We ran r2SCAN+rVV10 on the reaction HfCl4 → HfCl3* + Cl* at a full inhibitor layer of hexafluoroacetylacetone (enol) (bound by Hhfac → C5HO2F6* + ½ H2; 2.7 per nm²), less one molecule per cell, on bare Cu(111) slab (1.48 nm² cell) (remark: the inhibitors move aside, over an unknown barrier) and found that its Bader charge on the reacting Cu atom in the transition state is 0.04 e, its Bader charge on the reacting Hf atom in the transition state is 2.20 e and its Bader charge on the reacting Cl atom in the transition state is -0.56 e.